Simulation summary

crystal, symmetry, case, measured, functional, remark, result
Ni, Fm-3m, "Ta substituting for Ni, 1 in 27", -, DFT-PBEsol, -, substitution energy E_sub -1.13 eV
Cs2IrCl4Br2, "I4/mmm, #139", "(100) surface plane, 11.1 Å film", -, DFT-PBEsol, -, surface energy σ 0.12 J/m²
Y2Pt4Al3Sn, C222, "Ir substituting for Pt (site 1 of 3), 1 in 12", -, DFT-PBEsol, -, average DOS within approximately ±0.4 eV of the Fermi level 0.460 states/eV per atom
CoIn5, "I4/mcm, #140", "(100) surface plane, 3.5 Å film", -, MS-B86bl, doubtful: it includes the strain energy of another functional's geometry, surface energy σ 0.58 J/m²
NaCaNi4In4, "P-1, #2", -, -, DFT-PBEsol, -, calculated band gap 0.00 eV
CdSe, Pmmn, "(100) surface, 8.6 Å film", "bulk CdSe (hexagonal, P63mc): band gap = 1.74 eV", DFT-r2SCAN, -, calculated lowest direct band-gap energy E_dir 1.838 eV
TaAs2, "I4/mmm, #139", "(101) surface plane, 9.5 Å film", -, LDA (VWN), doubtful, average DOS within approximately ±0.2 eV of the Fermi level 0.466 states/eV per atom
Hf2CoNi6, "C2/m, #12", "(001) surface plane, 11.9 Å film", -, DFT-r2SCAN, -, surface energy σ 2.39 J/m²
BaPtPdAl2, "Cmme, #67", "(110) surface plane, 6.7 Å film", -, HISS, doubtful: it includes the strain energy of another functional's geometry, surface energy σ 0.83 J/m²
Y2CrMoCSi2, "Cm, #8", "(010) surface plane, 5.6 Å film", -, r2SCAN+rVV10, "doubtful: the run may have ended in a false, metastable or unconverged electronic or spin state", electron work function 3.89 eV
stannite Cu2ZnGeS4, "I-42m, #121", "Te substituting for Cu (Te_Cu), 1 in 8", "undoped Cu2ZnGeS4 (stannite, I-42m): band gap = 2.25 eV (300 K, direct)", DFT-HSE06, -, calculated largest E_g near the Fermi energy 0.406 eV; calculated E_gap (HOMO-LUMO) 0.000 eV
TiW2Mo4Al, "R-3m, #166", "neutral Al-on-Ti antisite defect (Al_Ti), 32-atom cell", -, SG4, -, average DOS within approximately ±0.4 eV of the Fermi level 0.843 states/eV per atom
Pt2AgTe3, P-3m1, "neutral Te interstitial, 36-atom cell", -, DFT (LDA), doubtful: a label or description may not fit the structure that was computed, average DOS within approximately ±0.4 eV of the Fermi level 0.289 states/eV per atom
Mg2GaSbN4, "Pmn2_1, #31", "Au substituting for Mg (Au_Mg), 1 in 8", -, TPSSh, doubtful, calculated largest E_g near the Fermi energy 0.885 eV
ZrSn2Se6, -, "neutral Se-on-Sn antisite defect (Se_Sn) in a sheet, 36-atom cell, from the pure elements", -, DFT-r2SCAN, -, formation enthalpy 1.75 eV
BaSrPtSi, "R3m, #160", "(11-20) surface plane, 4.3 Å film", -, r2SCAN+SOC, doubtful: it includes the strain energy of another functional's geometry, surface energy σ 0.62 J/m²
FeIr5In4, P4/mmm, "(110) surface, 8.5 Å film", -, DFT-PBEsol, -, surface energy σ 1.71 J/m²
Ta3V2C5, -, "(100) film, about 9 Å thick ({211} on the underlying cubic axes)", -, DFT (LDA), -, calculated band gap 0.00 eV
Ba2ZrPdO6, Fm-3m, "V substituting for Zr, 1 in 4", -, optB88-vdW+U, doubtful, net spin magnetic moment per cell 0.405 μ_B; largest local magnetic moment (spin contribution) 0.143 μ_B
Heusler LiRhGa2, -, "Ir substituting for Rh (Ir_Rh), 1 in 8", -, r2SCAN+rVV10, -, average DOS within approximately ±0.4 eV of the Fermi level 0.356 states/eV per atom
V2WB6, P6/mmm, "(10-10) surface, 18.1 Å film", -, DFT-r2SCAN, -, surface energy σ 2.59 J/m²
FeRu5Sn6, C2/m, -, -, DFT-PBEsol, -, mean separation ⟨d⟩ between iron and its 10 closest neighbors 2.726 angstrom; mean separation ⟨d⟩ between ruthenium and its 10 closest neighbors 2.737 angstrom
BaMnPtO6, P312, "neutral Pt-on-Mn antisite, 54-atom cell", -, r2SCAN+rVV10, -, net spin magnetic moment per cell 3 μ_B; largest local magnetic moment (spin contribution) 2.378 μ_B
NiAlPb, "F-43m, #216", -, -, DFT (LDA), -, average DOS within approximately ±0.4 eV of the Fermi level 0.373 states/eV per atom